Computed values

## MoTaN (space group P4/nmm), vanadium-for-Ta substitution, substitution level 1/8
PBEsol results
substitution energy E_sub: 0.46 eV

## MoW5Ta4 (space group P4/mmm), (110)-oriented surface, slab thickness = 9.0 Å
BEEF-vdW results
WF: 4.88 eV

## In3AlSb4 (space group P-1), neutral Sb vacancy (next to 2 Al and 4 In), 32-atom cell
WC results
density of states N(E) averaged over approximately E_F ± 0.4 eV: 0.508 states/eV per atom

## Ga3Nb3Ti7Sb3 (space group P-62m), neutral Ti monovacancy (15-fold site), 32-atom supercell, referenced to the pure elements
OFR2 results
remark: doubtful: it includes the strain energy of another functional's geometry
formation energy E_f: 1.60 eV

## Au2Sr2PAs (space group P-6m2), (11-20)-oriented surface, slab thickness = 4.4 Å
TASK results
ionization potential: 3.33 eV

## Hg2Rb4O (space group C2/m), (010)-oriented surface, slab thickness = 10.7 Å
HSE06 results
calculated band-gap energy: 0.00 eV

## Co2TaB4 (space group Immm), neutral Ta monovacancy, 35-atom simulation cell
PBEsol+DMFT results
largest paramagnetic-state d-shell local moment at long times: 0.160 μ_B
largest instantaneous d-shell moment m_inst: 1.433 μ_B

## AgCo2Ru (space group P3m1), (11-20)-oriented surface, slab thickness = 7.9 Å
LDA results
WF: 4.38 eV

## Ga2RaSiSe6 (space group P1), neutral Se monovacancy (site 5 of 6), 30-atom supercell, referenced to the pure elements
HSE06 results
formation energy E_f: 2.08 eV

## K2CsBr3 (space group Immm), (010)-oriented surface, slab thickness = 13.7 Å
PBEsol results
ionization potential: 5.83 eV

## Cu2NiCo (space group P3m1), Ga-for-Ni substitution (next to 3 Co, 3 Cu and 6 Ni), doped with 25% gallium
PBEsol results
density of states N(E) averaged over approximately E_F ± 0.4 eV: 0.748 states/eV per atom
spin polarization P close to the Fermi level: -27.01 %
total spin magnetic moment of the cell: 6.517 μ_B
largest single-site spin moment (m_max): 1.691 μ_B

## Bi3YO4Se2 (space group Amm2)
r2SCAN+rVV10 results
mean atomic volume: 18.0 Å3/atom

## NiCoAs (space group P-62m), (10-10)-oriented surface, slab thickness = 10.4 Å
PBEsol results
calculated band-gap energy: 0.00 eV

## WTaCN (space group P-6m2)
PBEsol results
formation energy per atom: -0.64 eV per atom

## TaLi7O6 (space group R3), Sn-for-Li substitution (site 1 of 3), substitution level 1/14
DD-r2SCANH results
remark: doubtful
calculated largest spacing between adjacent energy levels near the Fermi level: 2.647 eV

## Hg4Se3Te (space group Pmn2_1), neutral Se-on-Te antisite defect, 32-atom supercell, referenced to the pure elements
r2SCAN results
formation energy E_f: -0.09 eV

## InTi2N MAX phase, Hf-for-In substitution, doped with 25% hafnium
PBEsol results
density of states N(E) averaged over approximately E_F ± 0.4 eV: 0.640 states/eV per atom

## SrMn2F6 (space group C2/m), (010) surface, 6.1 Å film
PBEsol results
remark: not the ground state
E_vac − E_CBM: 2.25 eV

## SrTiF6 (strontium hexafluorotitanate), slab cut parallel to the (110) plane, thickness ≈ 9 Å, indices referred to the ordered cell, Cl substituted for the outermost F
HISS results
calculated band-gap energy: 2.41 eV

## Au2MnMg (space group Fm-3m), (110)-oriented surface, slab thickness = 4.5 Å
HSE06 results
calculated band-gap energy: 0.00 eV

## Cu6Ni3CoPt2 (space group Cm)
PBEsol results
mean atomic volume: 11.8 Å3/atom

## NaMgLaWO6 (space group C2/m), Li substituting for Na, 1 in 4
HSE06 results
calculated largest spacing between adjacent energy levels near the Fermi level: 4.699 eV
calculated gap between the highest occupied and lowest unoccupied levels: 4.699 eV

## Cu3NiCo2 (space group P3m1), (11-20)-oriented surface, slab thickness = 7.4 Å
SCAN+rVV10 results
remark: doubtful: it includes the strain energy of another functional's geometry
E_surf: 2.34 J/m^2

## BeAg2SnS4 (space group I-4), (100) surface, 11.3 Å film
r2SCAN+D3(BJ) results
ionization potential: 5.62 eV